According to DFT-PBEsol, a substitutional N impurity at the C site (N_C) in rock-salt silicon carbide [Fm-3m] (substituted fraction x = 1/27) (remark: doubtful) has a density of states within about 0.4 eV of the Fermi energy of 0.087 states/eV per atom. At the RPBE level, ordered Si0.5Sn0.5 [R-3m] (remark: doubtful) shows a density of states within about 0.4 eV of the Fermi energy of 0.221 states/eV per atom.